According to DFT (r2SCAN), a neutral vacant hafnium site (Vac_Hf) (site 3 of 3) in Hf5N6Ti [P2/m, no. 10] (24-atom cell) has an electronic DOS in a window of about ±0.4 eV centered on the Fermi energy of 0.289 states/eV per atom.
At the DFT (r2SCAN) level, La2Rh3Ge [R-3m] shows a cell length a of 5.726 angstrom and a cell length c of 12.02 angstrom.
According to BEEF-vdW, a neutral vacant palladium site (Vac_Pd) in Co3Pd [P4/mmm, no. 123] (32-atom cell, Co-rich) (remark: doubtful: it includes the strain energy of another functional's geometry) has a formation enthalpy of 1.43 eV.
At the LAK level, a neutral gallium-on-indium antisite defect (Ga_In) (site 2 of 3) in Al2GaIn3P6 [Pm, no. 6] (24-atom cell, from the pure elements) (remark: doubtful: it includes the strain energy of another functional's geometry) shows a formation enthalpy of -0.37 eV.